K1 La1 O2 (R3̄m)
functional: r2SCAN
phonon contribution to the Helmholtz free energy (T = 50 K): 40 meV per atom
phonon contribution to the Helmholtz free energy (T = 100 K): 37 meV per atom
phonon contribution to the Helmholtz free energy (T = 200 K): 21 meV per atom
phonon contribution to the Helmholtz free energy (T = 298 K): -4 meV per atom
phonon contribution to the Helmholtz free energy (T = 600 K): -123 meV per atom
phonon contribution to the Helmholtz free energy (T = 1000 K): -340 meV per atom